one-shot HSE06 on r2SCAN+rVV10 orbitals and geometries run on a free-standing (110) film of 6 cation layers cut from tetragonal (P42/nmc) Hf0.5Zr0.5O2, indexed on a 3.6 × 3.6 × 5.2 Å cell, Hf and Zr in alternate planes, with 2 × (O replaced by NH) on each face per 26 Å² cell (remark: not checked against measurements) finished: energy of the parent bulk crystal relative to the bulk monoclinic (P21/c) phase = 125.9 meV per cation